Dy2HfS5 [Pnma], (011) surface; r2SCAN meta-GGA; surface energy σ 0.70 J/m2